| formula | space group | system | theory | remark | substitutional energy [eV] |
|---|---|---|---|---|---|
| YPt3As | I4mm | Ag substituting for Pt (8-fold site), 1 in 15 | DFT-r2SCAN | - | 1.15 |
| wurtzite ZnS | P63mc | V substituting for Zn, 1 in 24 | DFT-r2SCAN | doubtful: the run may have ended in a false, metastable or unconverged electronic or spin state | 0.94 |
| Sn$_6$SiO$_8$ | I$\bar{4}$m2 | substitutional Zn impurity at the Sn site, 1/12 substitution | SevenNet-l3i5+D3(BJ) (machine-learned potential) | - | 0.98 |
| barium iron oxide BaFeO$_3$ | Pm$\bar{3}$m | substitutional Rb impurity at the Ba site, 1/7 substitution | SOGGA | doubtful: it includes the strain energy of another functional's geometry | 4.53 |
| molybdenum phosphide MoP | P3m1 | substitutional Re impurity at the Mo site, 1/18 substitution | OFR2 | doubtful: it includes the strain energy of another functional's geometry | 0.81 |
| m-LaNbO$_4$ | - | substitutional Ge impurity at the Nb site, 1/4 substitution | r²SCAN+D3(BJ) | - | 6.34 |
| CuAl2-type Ta$_2$Ni | - | substitutional Bi impurity at the Ta site, 1/16 substitution | r²SCAN+SOC | - | 1.91 |
| lanthanum nickel antimonide La$_4$Ni$_3$Sb$_8$ | Fmm2 | substitutional Cd impurity at the Sb site (site 3 of 3), 1/16 substitution | DFT-PBEsol | - | 1.67 |
| titanium platinum phosphide TiPt$_5$P | P4/mmm | substitutional S impurity at the P site, 1/4 substitution | SG4 | - | 2.04 |
| Cd$_4$ZnS$_4$Se | Imm2 | substitutional Ag impurity at the Cd site (site 4 of 4), 1/12 substitution | PET-OMAD-S+D3(BJ) (machine-learned potential) | - | 1.77 |
| hafnium nitride Hf$_4$N$_5$ | I4/m | substitutional B impurity at the N site (4-fold site), 1/20 substitution | DFT-PBEsol | - | 4.41 |
| B3Si | Imma | Pd substituting for B (site 2 of 4), 1 in 24 | MACE-MPA-0 (machine-learned potential) | - | 1.99 |